{"formula": "tetragonal Sr2Rh4CuSb3", "sg": "P-4m2, tetragonal", "xc": "r2SCAN meta-GGA", "energy of formation [eV/atom]": -0.67}
{"formula": "MnAl2I6Br2", "sg": "C2/m", "xc": "HSE06 hybrid DFT", "sizes of the largest moments within atomic spheres (Mn) [μB]": 4.62}
{"formula": "tetragonal CaRuRhC2", "sg": "I-4m2, tetragonal", "xc": "r2SCAN meta-GGA", "plasma frequency [eV]": 3.82, "rms Fermi velocity [×10⁵ m/s]": 4.78, "resistivity times mean free path [×10⁻¹⁶ Ω m²]": 17.8, "lowest plasma frequency [eV]": 3.38, "highest plasma frequency [eV]": 4.02, "resistivity times mean free path along best axis [×10⁻¹⁶ Ω m²]": 16.5}
{"formula": "C16H16N2O4S", "sg": "P21", "xc": "r²SCAN+rVV10", "electron density of states mass [m_e]": 6.4, "effective density of conduction states at 300 K [per cm³]": 4.1e+20, "distance to the next conduction band [eV]": 0.00, "hole mass [m_e]": 5.3, "hole density of states mass [m_e]": 5.0, "effective density of valence states at 300 K [per cm³]": 2.8e+20}
{"formula": "cubic ScNiPtZn", "sg": "F-43m, cubic", "xc": "r2SCAN meta-GGA", "unscreened plasma energy of free electrons [eV]": 5.98, "lowest plasmon [eV]": 5.90, "plasmonic quality −ε1/ε2 at 633 nm": 0.36, "sunlight absorbed by an opaque piece [%]": 37, "daylight through a 10 nm film [%]": 36, "mean interband ε2 from 800 to 2500 nm": 27}
{"formula": "tetragonal CaNiZnSi2", "sg": "I-4m2, tetragonal", "xc": "r2SCAN meta-GGA", "volume [Å³/atom]": 16.1}
{"formula": "tetragonal Bi2Se2Cl7", "sg": "P4/n, tetragonal", "xc": "r²SCAN+rVV10", "energy above hull [meV/atom]": 0.0, "cohesive energy [eV/atom]": 2.75, "density [g/cm³]": 4.77, "formation energy with spin-orbit coupling [eV/atom]": -0.884}
{"formula": "K3TaO4", "sg": "Fmm2", "xc": "r2SCAN meta-GGA", "calculated least direct gap [eV]": 4.78, "calculated band gap with spin-orbit coupling [eV]": 4.66}